A Zn atom (bonded to 3 O and 1 H; to 4 O without the defect; 1.73 Å from the defect) at an O vacancy holding one H (charge +1; as H on metal; the missing O was bonded to 4 Zn; nearest metals Zn at 1.9 Å, Zn at 2.0 Å, Zn at 2.1 Å, Zn at 2.1 Å and Zn at 3.5 Å) in amorphous In-Zn oxide (In:Zn = 1:5) was studied in LAK on r²SCAN geometries (remark: such values missed their lab check; a learned potential made the glass), where its quadrupole coupling C_Q of ⁶⁷Zn equals -10.3 MHz.
Within HSE06 on r²SCAN+rVV10 geometries, magnesium- and tungsten-codoped HfO2, space group Pbcn (No. 60), cation-site fractions 3.12% Mg and 3.12% W (0 GPa, Hf30MgWO64 quasirandom supercell, single configuration) (remark: not checked against measurements) is found to have a computed band gap (counting any defect levels) of 4.38 eV.
Within DFT (r2SCAN), one hydrogen atom introduced into the amorphous Ta4N structure (without zero-point correction, top of the lowest-barrier long-range migration path in one cell, tantalum neighbors at 1.83, 1.92 and 1.95 Å) (remark: not checked against measurements; for H in metallic glasses such barriers are mostly above the measured ones; a learned potential made the glass) is found to have an activation energy of permeation (per atom, from H2 gas) of 0.09 eV and an activation energy of diffusion of 0.70 eV.
The point defect Co_Ga in zincblende GaSb (q = -1, S = 3/2, without phonon–carrier scattering, n_def = 1×10²⁰ cm⁻³) was studied in r²SCAN + T-matrix and Boltzmann transport (remark: this method missed its lab check on dopants that give free carriers; leaves out scattering by the defect's spin or reorientation), where its lattice thermal conductivity at 300 K (with only the defect's mass change) equals 35.9 W/(m K).